DFT results

Within PBE, RbNiCrF6 (space group F-43m) is found to have a heat of formation of -2.35 eV/atom.

antifluorite dicalcium silicide was studied in diffusion Monte Carlo on cohesion (with LDA's fixed nodes), where its DMC atomization energy per atom equals 3.29 eV/atom.

Within r2SCAN, U2O2Cl5 (space group Cmcm) is found to have a volume per atom of 27.2 A^3/atom.

RbAuSe (space group Cmcm) was studied in HSE06, where its heat of formation equals -0.83 eV/atom.

Within r2SCAN, Rb3TlF6 (space group I4/mmm) is found to have a heat of formation of -2.55 eV/atom.

Within r2SCAN+U, TiMoF6 (space group P21/c) is found to have a volume per atom of 13.7 A^3/atom.

Cs2AuSbCl6 (space group Fm-3m) was studied in r2SCAN+rVV10, where its density equals 4.44 g/cm3 and its crystal binding energy relative to isolated atoms equals 3.05 eV/atom.

KPt2B2 (space group I4/mmm) was studied in r2SCAN, where its calculated band gap equals 0.00 eV.

Within r2SCANh, LiCaP7 (space group Pna21) is found to have a volume per atom of 24.9 A^3/atom.

Cs2ReBr6 (space group Fm-3m) was studied in r2SCAN+rVV10, where its heat of formation equals -1.28 eV/atom.

ordered IrSeI0.5Br0.5 (space group Pmc21) was studied in r2SCAN, where its total magnetic moment per atom equals 0.00 Bohr magnetons per atom.

Within r2SCAN+rVV10, CsAu3TiS4 (space group P-43m) is found to have a total magnetic moment per atom of 0.00 Bohr magnetons per atom.

Within PBE, Cs2PbS2 (space group Ibam) (spin-unpolarized) is found to have a heat of formation of -0.87 eV/atom.

Within PBE, NaMgAs (space group P4/nmm) is found to have a density of 2.89 g/cm3, a formation energy with respect to competing phases of -89 meV/atom and a crystal binding energy relative to isolated atoms of 2.49 eV/atom.

Within PBEsol, ordered Li4Sn0.5Si0.5 (space group P4/m) is found to have a compression modulus of 27 GPa.

Experiment gives MnSiO3 (rhodonite, P-1) a formation enthalpy of -1320.9 kJ/mol (298.15 K). pyroxmangite (manganese metasilicate) was studied in r2SCAN+U, where its heat of formation equals -2.71 eV/atom.

Within HSE06, Ba9Dy4Ga2O18 (space group P-3c1) (remark: 4f levels left out) is found to have a calculated band gap of 4.92 eV.

gamma-Bi2MoO6 was studied in r2SCAN+U, where its total magnetic moment per atom equals 0.00 Bohr magnetons per atom.

KYTe2 (space group R-3m) was studied in HSE06, where its calculated band gap equals 1.97 eV.

AuAsTe (space group P212121) (compare: mixture) was studied in PBE against the same mixture, where its energy above the competing phase assemblage with the Perdew-Burke-Ernzerhof functional equals 22 meV/atom.

Within PBE, NiTi4N3 (space group P63/mmc) is found to have a shear modulus G of 93 GPa and a Young modulus of 245 GPa.

Within r2SCAN+U, LiNi3O4 (space group Cmmm) (remark: the magnetic order is undecided) is found to have a maximum magnetic moment on an individual atom of 1.67 μB, a magnetisation μ0M of 0.17 T, an abs(P(EF)) of 99 % and an energetic preference for ferromagnetism over the lowest-lying alternative ordering of -47 meV per magnetic atom.

Within r2SCAN, UPt2Ge2 (space group P4/nmm) is found to have a total magnetic moment per atom of 0.00 Bohr magnetons per atom.

Experiment gives Ca3AlN3 (monoclinic, P21/c) a density of 2.993 g/cm³ (single crystal, calculated from X-ray cell). Ca3AlN3 (space group Cmcm) (spin-unpolarized) was studied in r2SCAN, where its density equals 2.86 g/cm3 and its crystal binding energy relative to isolated atoms equals 4.57 eV/atom.